| crystal | space group | theory | average nearest-neighbor distance ⟨d$_{NN}$⟩ [Å] | cell parameter a [Å] | b-axis length [Å] | c-axis length [Å] | avg. distance from In to its 3 NNs [Å] |
|---|---|---|---|---|---|---|---|
| Ba$_{4}$In$_{5}$GaSi$_{2}$ | Imm2, #44 | r2SCAN | 2.974 | 4.641 | 20.77 | 8.124 | 2.721 |